DFT results

r2SCAN predicts that rhombohedral Cd2Ge2N3I3 (space group R3, #146) has a calculated bandgap energy of 0.00 eV.